Calculated properties

1. first intermediate in the aqueous cleavage of the Si-N bond of Si(NHSiH3)2F-NHSiH3 (a cluster model of silicon nitride) by NH2OH (by its O), 3 further explicit waters, etchant at 1 mol/L, associative path; at this point: adduct: ωB97M-V/SMD//B3LYP-D4 Wiberg bond index of the Si–N bond to the leaving group 0.74, net atomic charge of the silicon centre from intrinsic atomic orbitals 1.75 e, leaving N atom charge (IAO) -1.18 e, Wiberg bond order of the new Si–O bond 0.47
2. beta-Si3N4, Ge substitutional on Si, charge -1, spin 1/2, about Cs symmetry: HSE06 (remark: this charge is never the stable one) sum of Ge atomic spin populations 0.34 electrons, sum of N atomic spin populations 0.49 electrons, sum of Si atomic spin populations 0.16 electrons
3. gas-phase reaction SiH2(NHtBu)2 → SiH2(NH2)(NHtBu) + Me2C=CH2: transition-state theory on CCSD(T)//PBE0-D3(BJ) (remark: not checked against measurements) decadic logarithm of k∞ in s⁻¹ at a temperature of 200 °C -20.7, decadic logarithm of k∞ in s⁻¹ at a temperature of 300 °C -14.8, decadic logarithm of k∞ in s⁻¹ at a temperature of 400 °C -10.6
4. decomposition of adsorbed CCO to adsorbed CO and adsorbed atomic carbon on the Rh(111) surface: rev-vdW-DF2 (remark: not checked against measurements) ΔE_r (each adsorbed species calculated separately) -0.75 eV
5. amorphous In2O3 (a-In2O3), In atom (bonded to 5 O; 3.13 Å from the defect) at an O vacancy (charge 0; the missing O was bonded to 3 In; nearest metals In at 1.9 Å, In at 2.4 Å, In at 3.1 Å, In at 3.7 Å and In at 3.8 Å): LAK on r2SCAN geometries (remark: such values missed their lab check, which had only other elements; a learned potential made the glass; the structure isn't a minimum in HSE06; it may ionize in a larger cell; includes a lasting rearrangement of the glass) ¹¹⁵In quadrupolar coupling constant C_Q 322 MHz
6. gas-phase ligand exchange Mo(CH2CHCH2)Cp(CO)2 + Zn(C2H5)2 → Mo(C2H5)Cp(CO)2 + Zn(CH2CHCH2)(C2H5): ωB97M-V//ωB97X-D3(BJ) (remark: not checked against measurements) enthalpy of the singlet transition state for step 2 of 2 relative to the separated reactants at 298 K 107.8 kJ mol⁻¹
7. gaseous PbS2⁺, doublet, cation of: lead disulfide: ωB97X-D3(BJ) ω_1 (harmonic, 4 modes in ascending order) 85 cm^-1, ω_2 (harmonic, 4 modes in ascending order) 90 cm^-1, ω_3 (harmonic, 4 modes in ascending order) 357 cm^-1, ω_4 (harmonic, 4 modes in ascending order) 503 cm^-1
8. (Y, Al) co-substituted perovskite SrTiO3 (6 Y on Sr sites and 6 Al on Ti sites per 8 formula units), one quasi-random cell, stress-free, space group Pm, pseudocubic axes a ≤ b ≤ c, single domain at 0 K and fixed strain: PBEsol (remark: the same calculation in r2SCAN+rVV10 missed its lab check; omits the quantum motion that keeps real SrTiO3 non-polar) min. principal dielectric constant (static) 21.0, second-largest principal static dielectric constant 23.9, largest principal static dielectric constant 27.2
9. third transition state in the aqueous cleavage of the Ge-O bond of GeF3-OSiH3 (a cluster model of SiGe's oxide) by HCl, 3 further explicit waters, etchant at 1 mol/L, its parts already together, associative path; at this point: H transfer: ωB97M-V/SMD//B3LYP-D4 Wiberg bond index of the Ge–O bond to the leaving group 0.48, net atomic charge of the germanium centre from intrinsic atomic orbitals 1.69 e, leaving O atom charge (IAO) -0.88 e
10. HfCp(NMe2)3 adsorbed on bare MgO(100), coverage 0.71 per nm², intact: ωB97M-V//r2SCAN+rVV10 (remark: not checked against measurements) E_ad (negative values indicate attraction to the surface) -1.06 eV
11. the gas-phase protolysis TiF4 + HCl → TiClF3 + HF: ωB97X-D3(BJ) Ti–F interatomic distance for the bond that reacts in the first reactant 1.74 angstrom, MBO of the reacting Ti–F bond in reactant 1 0.98, net charge on the Ti atom in reactant 1 by Hirshfeld partitioning 0.84 e, reacting H-Cl bond distance in reactant 2 1.28 angstrom, H–Cl Mayer bond order in the second reactant (reacting bond) 0.99
12. Si(100) (2×1) reconstructed surface with every dimer atom capped by one H, reaction Si-H* + MoOF4 → Si-(MoOF4·H)*, 1.18 nm² cell, gas at 10 Pa: transition-state theory on r2SCAN+rVV10 (remark: this method missed its lab check on sticking probabilities; an electron probably moves on adsorption; the product can fall back, so it assumes a further step that takes 1 s; with estimated vibrations) log₁₀ of the net reaction rate per surface site (s⁻¹) at 150 °C, side reactions ignored -12.9, log₁₀ of the net reaction rate per surface site (s⁻¹) at 250 °C, side reactions ignored -12.8, log₁₀ of the net reaction rate per surface site (s⁻¹) at 350 °C, side reactions ignored -12.8, log₁₀ of the net reaction rate per surface site (s⁻¹) at 450 °C, side reactions ignored -12.8
13. silicon-containing Σ = 3 (112)[1-10] symmetrical tilt boundary in face-centred cubic Ir, substituting for Ir, 2.76 solute atoms per nm²: LAK + Landauer transport (remark: the same calculation in r2SCAN missed its lab check on pure metals' clean boundaries; may not be converged) excess specific resistance relative to the clean boundary 0.144 fΩ m², specific resistance 0.747 fΩ m², mean electron reflection probability 59.5 %, specific Landauer conductance (per unit area) 0.7969 ×10¹⁵ S/m²
14. HfCo3B2 (P6/mmm), r2SCAN structure: r2SCAN + Boltzmann transport with a constant relaxation time (remark: this method missed its lab check on Hall coefficients for a constant mean free path; the lattice has imaginary phonons at 295 K in one or more functionals; so anisotropic that a polycrystal's value can lie far from the mean) normal Hall coefficient at 295 K (low field along a, negative for n-type conduction) 1.09 ×10⁻¹⁰ m³/C, initial slope dρ_H/dB of the ordinary Hall resistivity at 295 K for B ∥ c (negative if electron-like) -1.75 ×10⁻¹⁰ m³/C, directional mean of the ordinary Hall coefficient for ω_cτ ≪ 1 at 295 K (R_H < 0 for electrons) 0.142 ×10⁻¹⁰ m³/C
15. aqueous cleavage of the Si-O bond of SiF3-OSO2OH (a cluster model of SiO2 in sulfuric acid) by HF, 3 further explicit waters, etchant at 1 mol/L, associative path: ωB97M-V/SMD//B3LYP-D4 (remark: this method missed its lab check) electronic part (gas phase) of the Gibbs activation barrier at 25 °C 48.4 kJ mol⁻¹, solvation contribution to the Gibbs free energy of activation (implicit solvent, 25 °C) -37.2 kJ mol⁻¹, zero-point vibrational energy (ZPVE) contribution to the Gibbs energy of activation at 25 °C 3.0 kJ mol⁻¹, thermal enthalpy contribution to the Gibbs free energy of activation at 25 °C -4.3 kJ mol⁻¹, entropic contribution (−TΔS‡) to the Gibbs free energy of activation at 25 °C 9.4 kJ mol⁻¹
16. hydroxylated hexagonal La2O3(0001) surface with 10.0 OH/nm², reaction O-HfCl3* + H2O → O-HfCl2(OH)* + HCl (co-reactant's ligand exchange; following O-H* + HfCl4 → O-HfCl3* + HCl; the grafted Hf is bonded to one O and two OH of the surface), 1.20 nm² cell: RPBE//r2SCAN+rVV10 (remark: r2SCAN+rVV10 missed its lab check on barriers; a higher saddle may lie on the way; a lower path may exist; the barrier may be largely the molecule's release from another site) ΔE‡ (from the adsorbed state) 1.36 eV, apparent activation energy (TS relative to the separated reactants) 0.97 eV, E_a,rev (from an intermediate) 0.77 eV
17. SiF3N(CH3)2* → N(CH3)2* + SiF3* reaction on silicon-terminated MnP-type RhSi(011) (axes b < a < c): harmonic transition-state theory on RPBE//rev-vdW-DF2 (remark: the reactant is unbound in this method, so this means little) lg(k_fwd/s⁻¹) at 200 °C 7.9, lg(k_fwd/s⁻¹) at 300 °C 8.7, lg(k_fwd/s⁻¹) at 400 °C 9.2
18. adsorbed IrF4 on the Si-terminated (011) facet of IrSi (axes chosen so that b < a < c): r2SCAN+rVV10//rev-vdW-DF2 (remark: the same calculation in rev-vdW-DF2 missed its lab check on binding energies; some starts fell apart, so it may be short-lived) harmonic Gibbs free energy of adsorption at 10 Pa and 200 °C -3.61 eV, harmonic Gibbs free energy of adsorption at 10 Pa and 300 °C -3.34 eV, harmonic Gibbs free energy of adsorption at 10 Pa and 400 °C -3.07 eV
19. the gas-phase ion-pair formation e⁻ + GeH2FCl → GeH2Cl⁺ + F⁻ + e⁻: CCSD(T)//ωB97X-D3(BJ) (remark: not checked against measurements) 0 K thermochemical threshold energy 10.07 eV
20. TiAl (P4/mmm), C bound to the Ti vacancy, C next to 2 Al and 3 Ti, including the vacancy's formation, C taken from diamond, removed Ti referred to the pure element: RPBE on rescaled r2SCAN geometries (remark: not checked against measurements; run without spin, though r2SCAN would give the crystal moments; a site further from the vacancy may bind it more) energy of solution ΔE_sol (ZPE not included) 1.53 eV
21. amorphous mixed oxide of indium, gallium and zinc in the atomic proportions 10:1:1, In atom (bonded to 6 O; 3.99 Å from the defect) at an O vacancy holding one H (charge +1; as H on metal; the missing O was bonded to 3 In; nearest metals In at 2.0 Å, In at 2.3 Å, In at 2.4 Å, In at 3.1 Å and In at 3.6 Å): HSE06 on r2SCAN geometries (remark: such values missed their lab check, which had only other elements; a learned potential made the glass) ¹¹⁵In quadrupolar coupling constant C_Q 140 MHz
22. Br atom elimination from RhBr4 upon gas-phase electron capture to leave the RhBr3⁻ anion: ωB97M-V//ωB97X-D3(BJ) (remark: not checked against measurements; unsure, as CCSD(T) disagrees; a ground state's spin is unsure) 0 K thermochemical threshold energy -2.82 eV
23. NbO2 (I41/a): RPBE//rev-vdW-DF2 (remark: not checked against measurements) enthalpy of formation at 298 K from solid Nb and O2 gas at 1 bar (harmonic approximation) -2.339 eV/atom
24. wurtzite-structure ZnO with 33.3% of its cation sites occupied by Mg, stress-free, one quasi-random Zn32Mg16O48 cell: LDA (remark: not checked against measurements) low-frequency dielectric constant for E ⊥ c, clamped cell 7.56, ε_∥(0) for E ∥ c at fixed strain 8.49
25. amorphous mixed oxide of indium, gallium and zinc in the atomic proportions 3:1:1, O atom (bonded to 2 In, 1 Ga and 1 Zn; to 1 In, 1 Ga and 1 Zn without the defect; 3.17 Å from the defect) at interstitial H (charge -1; as a hydroxyl; nearest metals In at 2.7 Å, In at 2.8 Å, In at 2.9 Å, Ga at 2.9 Å and Zn at 3.1 Å): r2SCAN (remark: not checked against measurements; a learned potential made the glass; it may ionize in a larger cell; metals trap two of the electrons, and in HSE06 such forms are almost never as stable as charge +1; includes a lasting rearrangement of the glass; without the cell's charged background, about 0.2 eV higher per unit of positive charge; with the core hole its sign may differ) initial-state O 1s core-level shift (CLS) from the mean O binding energy in the defect-free film -0.13 eV, O 1s binding energy shift in the initial-state approximation, relative to the same atom without the defect 0.28 eV
26. amorphous mixed oxide of indium, gallium and zinc in the atomic proportions 1:2:1, O atom (bonded to 1 Ga and 2 Zn; 2.12 Å from the defect) at an O vacancy (charge +2; the missing O was bonded to 1 In and 2 Ga; nearest metals In at 1.8 Å, Ga at 2.1 Å, Ga at 2.9 Å, Zn at 3.2 Å and Ga at 3.3 Å): r2SCAN (remark: such values missed their lab check; a learned potential made the glass) NQCC C_Q for ¹⁷O -2.37 MHz, quadrupole asymmetry parameter η 0.59
27. gas-phase reaction PtO2 → Pt + O2: CCSD(T)//PBE0-D3(BJ) (remark: not checked against measurements; spin-orbit coupling is treated only roughly; a ground state's spin is unsure; the program warned about an electronic state) 298 K enthalpy of reaction 368.3 kJ mol⁻¹
28. SiO2-covered Si(001) (model #3), Si atom (bonded to 1 O at 1.61 Å, 1 F at 1.62 Å and 2 Si at 2.30 to 2.31 Å; bonded to the added F; 2.6 Å into the Si from the interface) at a regular Si-Si bond with added 2 F (charge 0; 0.6 Å into the Si from the interface) in a stack: PBEsol ΔSCF on HSE06 geometries (remark: atoms' shifts narrowly missed their lab check; one small model of the interface; atoms move off their sites; the frozen core made Si's shifts 12% too large in test molecules) Si 2p chemical shift relative to the same atom in the absence of the defect 1.12 eV, initial-state contribution to the Si 2p core-level shift relative to the same atom without the defect 0.77 eV, screening part of the defect-induced Si 2p core-level shift (same atom, with vs. without the defect) 0.35 eV
29. gas-phase reaction SiH3OCH3 → SiH3O + CH3: a collision-limit estimate on CCSD(T)//PBE0-D3(BJ) with Lindemann falloff (remark: not checked against measurements) lg(k_upper / s⁻¹) at 300 °C, 100 Pa of N2 -17.5
30. first intermediate in the aqueous cleavage of the Si-N bond of Si(NH2)2-NH in the ring Si(NH2)2NH(SiH2NH)2 (a cluster model of silicon nitride) by HF, 3 further explicit waters, etchant at 1 mol/L, associative path; at this point: adduct: B3LYP-D4/C-PCM Si–N distance to the leaving group 1.748 angstrom, Si–F bond distance (new bond) 1.734 angstrom, ∠(new ligand–central atom–leaving group) 91 °
31. amorphous InGaZnO4 cooled from the melt at 270 K/ps, Zn atom (neighbours O at 1.92, 1.96, 2.00 and 2.33 Å; nearest metal Zn at 2.93 Å; 1.73 Å from the defect) at an O vacancy (charge +1; the missing O was bonded to 1 In and 2 Zn; nearest metals Zn at 1.7 Å, In at 1.9 Å, Zn at 2.3 Å, In at 3.3 Å and Zn at 3.3 Å): r2SCAN (remark: not checked against measurements; a learned potential made the glass; it may ionize in a larger cell; the isotropic part lacks core polarization; this form is never the stable one in HSE06) zinc-67 isotropic hyperfine constant 53.9 MHz, ⁶⁷Zn HFC tensor principal value of least magnitude 48.7 MHz, ⁶⁷Zn HFC tensor principal value of intermediate magnitude 51.1 MHz, principal ⁶⁷Zn hyperfine coupling constant of largest magnitude 61.8 MHz
32. α-quartz SiO2 (P3221), Au substitutional on Si, charge +1, spin 1, about C1 symmetry, nucleus: O with 2 Si at 1.59 to 1.63 Å, 4.06 Å from the atom with the most spin: HSE06 principal component of A(¹⁷O) with the smallest absolute value 2.79 MHz, ¹⁷O principal hyperfine coupling constant (middle by magnitude) 2.90 MHz, ¹⁷O HFC principal value A_ii (greatest in magnitude) -11.6 MHz, core-polarisation term of the isotropic ¹⁷O HFCC 3.97 MHz